DFT results

formula	symmetry	case	functional	remark	result	measured
Cd3ZnS4	P3m1	+2.4% biaxial strain in the (0001) plane	DFT-LDA	-	cell volume per atom 23.0 A^3/atom	-
SnGe<sub>5</sub>N<sub>8</sub>	F-43m	[001] axis strained uniaxially by +0.8%	DFT (PBE)	-	E<sub>strained</sub> − E<sub>unstrained</sub> 0.395 meV per atom; uniaxial stress σ (positive in tension) 1.692 GPa	-
VZrS2Se2	P3m1	-	PBE+D3(BJ)	-	D(E) averaged from about 0.2 eV below to about 0.2 eV above E<sub>F</sub> 0.351 states/eV per atom; spin polarization P close to the Fermi level 63.29 %; largest atomic spin magnetic moment 1.156 μB	-
Ti<sub>3</sub>PtSi<sub>4</sub>	Pm	[001] axis strained uniaxially by -4.5%	r2SCAN meta-GGA	-	lattice parameter along the a axis 4.986 Å; unit-cell parameter b 3.778 Å; length of lattice vector c 6.167 Å; volumetric mass density 6.451 g/cm3; average nearest-neighbor distance 2.482 Å; distance from titanium to the closest atom in its first coordination shell 2.508 Å	-
wurtzite ZnSe	-	-	DFT (PBE)	-	calculated smallest valence-to-conduction band gap at the same k-point 1.397 eV	band gap = 2.8 eV (wurtzite, 300 K, direct)
GeTiO<sub>3</sub>	I4/m	at 0.5 gigapascals	DFT (PBE)	-	cell volume per atom 14.3 A^3/atom	-
HfTi<sub>3</sub>Si<sub>2</sub>Ge<sub>2</sub>	Pm	-	PET-OMAD-S (machine-learned potential)	-	G<sub>H</sub> 80.75 GPa; VRH-averaged elastic modulus E 202.5 GPa	-
Be2NiZnAl2	Pm	-	DFT-LDA	-	D(E) averaged from about 0.4 eV below to about 0.4 eV above E<sub>F</sub> 0.324 states/eV per atom	-
Ba<sub>4</sub>HfZr<sub>3</sub>O<sub>12</sub>	Im-3m	-2% (001) biaxial strain	PET-OMAD-S (machine-learned potential)	-	cell volume per atom 14.1 A^3/atom	-
InGa<sub>3</sub>Al<sub>2</sub>N<sub>6</sub>	R3	+1.5% (0001) biaxial strain	DFT-LDA	-	effective mass of electrons 0.19 m_0	-
Bi<sub>2</sub>ScFeO<sub>6</sub>	Cm	-	WC	-	net magnetic moment μ 0.50 μ_B/atom	-
PbSi<sub>2</sub>C<sub>3</sub>	P3m1	-	HSE06 hybrid DFT	-	calculated band gap 1.28 eV	-
AuAg3	P63/mmc	-	r2SCAN+D4	doubtful	D(E) averaged from about 0.2 eV below to about 0.2 eV above E<sub>F</sub> 0.286 states/eV per atom	-
Cd<sub>4</sub>GeS<sub>6</sub>	Cc	using the Cd<sub>4</sub>SiS<sub>6</sub> cell parameters	DFT-LDA	-	calculated band gap 1.20 eV	unstrained Cd4GeS6 (Cc): band gap = 2.52 eV
AlSc<sub>2</sub>InN<sub>4</sub>	P4/mmm	-	DFT (PBEsol)	-	cell volume per atom 11.0 A^3/atom	-
FeCo<sub>7</sub>	Fmmm	-2% (010) biaxial strain	DFT (PBE)	-	D(E) averaged from about 0.2 eV below to about 0.2 eV above E<sub>F</sub> 1.074 states/eV per atom; spin polarization P close to the Fermi level -71.41 %; largest atomic spin magnetic moment 2.640 μB; E<sub>strained</sub> − E<sub>unstrained</sub> 7.656 meV per atom; half-trace of the in-plane stress tensor (compression negative) -5.539 GPa	-